DFT results

crystal, space group, system, functional, remark, result
Sn4Au5, "I4/m, No. 87", -, DFT (PBEsol), -, ΔEf -0.1 eV/atom
BiSb3Se4Te2, "P1, No. 1", "Sn dopant on a Sb site (site 2 of 3), substituted fraction x = 1/9", HSE06+D3(BJ), -, calculated widest band gap in the vicinity of the Fermi level 0.460 eV; calculated energy of the lowest unoccupied state relative to the highest occupied state 0.000 eV
IrTi2Ge2, "C2/m, No. 12", "As dopant on a Ge site (4-fold site), substituted fraction x = 1/12", r²SCAN+D3(BJ)-ATM, -, density of states within about 0.4 eV of the Fermi energy 0.581 states/eV per atom
Al4Pd3Y2Mg, "P-4m2, No. 115", "neutral Y-on-Mg antisite, 40 atoms/cell", r2SCAN meta-GGA, -, density of states within about 0.4 eV of the Fermi energy 0.545 states/eV per atom
ReTl2Cl6, "Fm-3m, No. 225", "(111) facet, 11.2-Å-thick slab", HSE06 hybrid DFT, not the ground state, electron affinity χ 4.1 eV
Hf5TiC3N3, P3m1, "neutral N vacancy (site 3 of 3), 36-atom cell", DFT-LDA, -, density of states within about 0.4 eV of the Fermi energy 0.264 states/eV per atom
Sc7Co2S2, Imm2, "(010) surface, 20.3 Å film", DFT-LDA, -, density of states within about 0.2 eV of the Fermi energy 0.940 states/eV per atom
InSnBi, I4mm, "(100) surface, 7.2 Å film", DFT (PBEsol), -, work function 3.9 eV
Ga3N2As, "P63mc, No. 186", "neutral missing Ga atom (next to 3 N), 48 atoms/cell", WC, doubtful, net spin magnetisation per cell 0.011 Bohr magnetons; highest spin magnetic moment among all atomic sites 0.002 Bohr magnetons
SnPb3SSe3, "Cm, No. 8", "(010) facet, 10.6-Å-thick slab", HSE12+SOC, -, electron affinity χ 3.9 eV
chalcopyrite InCuS2, -, -, DFT (PBEsol), -, shear modulus (VRH average) 26.78 GPa; Young's modulus (Voigt–Reuss–Hill average) 71.91 GPa; elastic stiffness constant C11 96.80 GPa; elastic stiffness constant C12 64.99 GPa; elastic stiffness constant C13 66.05 GPa; elastic stiffness constant C33 97.92 GPa
CuAgIr3Ru5, "P3m1, No. 156", "Pd dopant on an Ir site (site 1 of 3), dopant: Pd, 11.1%", r2SCAN meta-GGA, doubtful, net spin magnetisation per cell 3.714 Bohr magnetons
Cd4Pt2Sr, "P42/mnm, No. 136", "Ni dopant on a Pt site, substituted fraction x = 1/8", r2SCAN meta-GGA, -, mean distance between the dopant and its 6 nearest neighbours 2.673 Å; ΔV/V (per-atom volumes) -0.890 %
ThNCl, "P4/nmm, No. 129", "(101) facet, 10.5-Å-thick slab", HSE12+SOC, doubtful: it includes the strain energy of another functional's geometry, surface energy 1.0 J/m²
Sc8Rh4Co2NiPd, P2/m, -, r2SCAN meta-GGA, -, volume 16 Å³/atom
ThSi2-type YSi2, I41/amd, -, HSE06 hybrid DFT, -, density of states within about 0.4 eV of the Fermi energy 0.355 states/eV per atom